Computed values

[r²SCAN] O vacancy with added N near the interface of SiO2 on Si3N4, 0.2 angstroms inside the Si3N4 (amorphous) from interface 1 (remark: one site in one model; the glass itself may hold the carrier; the same calculation in HSE06 missed its lab check): Et − Ev (0/-1), a-Si3N4 = 0.76 eV